Simulation summary

Cu1 S2 Y1 [No. 62] was studied in DD-r2SCANH with spin-orbit coupling, where its excess of the least direct gap over the band gap by DD-r2SCANH equals 0.10 eV. Within r2SCAN, Fe1 P3 [No. 204] is found to have a magnetic moment of 0.23 μB per atom. Bi1 O6 Sb3 [No. 1] was studied in r2SCAN+rVV10, where its static dielectric constant equals 32.7. Within HSE06, Ba1 Cu1 Sc1 Te3 [No. 63] is found to have a theoretical band gap of 0.91 eV.